Simulation summary

Calculations on CaIn(100) surface (Pm-3m) (a half layer of Ca termination above In) with r2SCAN yield a surface energy of 1.01 J/m².

Calculations on Chevrel-phase BaMo6S8(10-11) surface (a half layer of Ba termination above S) with r2SCAN yield a surface energy of 0.53 J/m².

Calculations on BaSn2Sb2(10-11) surface (R-3m) (a half layer of Ba termination above Sn) with r2SCAN+rVV10 yield a surface energy of 0.61 J/m².

With r2SCAN, we obtain for the (11-20) surface of SrAs2O6 (P-31m) (ending in 2 O over O) a surface energy of 0.92 J/m².

With r2SCAN, we obtain for the (001) surface of Mn2Au5 (C2/m) (ending in half a plane of Au over Au, Mn, Au, Au and Mn) a surface energy of 1.32 J/m².

With r2SCAN, we obtain for Heusler Pd2ZrSn(110) surface (Pd2ZrSn termination above Pd2ZrSn) a surface energy of 1.39 J/m².

Calculations on full-Heusler LiRhGa2(100) surface (a half layer of Ga termination above LiRh) with r2SCAN yield a surface energy of 1.21 J/m².

With r2SCAN, we obtain for the (100) surface of HgBeS2 (Pna21) (ending in S over Hg) a surface energy of 0.36 J/m².

Calculations on the (001) surface of Sc2Te5O13 (P-1) (ending in Te (out of TeO) over O (out of TeO) and O) with r2SCAN+rVV10 yield a surface energy of 0.41 J/m².

With r2SCAN, we obtain for Y3Pd3InAl2(010) surface (Amm2) (a half layer of YPdIn termination above Al) a surface energy of 1.47 J/m².

Calculations on HfS2(101) surface (P21/m) (S termination above S and Hf) with r2SCAN yield a surface energy of 0.27 J/m².

With r2SCAN, we obtain for CaCr2Al10(210) surface (P4/nmm) (Al (out of 4 Al) termination above Cr (out of CrAl), Al (out of CrAl), 3 Al (out of 4 Al) and 2 Al) a surface energy of 1.27 J/m².

With r2SCAN+U, we obtain for Sr2Mn2SnO8(31-1) surface (C2/m) (2 O termination above Mn) a surface energy of 0.85 J/m².

Calculations on the (001) surface of Ba2La(CO3)3F (P21/m) (ending in O over C) with r2SCAN yield a surface energy of 0.60 J/m².

Calculations on Sm(NH2SO3)3·2H2O(010) surface (P-1) (3 H termination above NH2O) with r2SCAN+rVV10 yield a surface energy of 0.26 J/m².

Calculations on BiPdSe(100) surface (P213) (BiSe termination above Pd) with r2SCAN yield a surface energy of 0.51 J/m².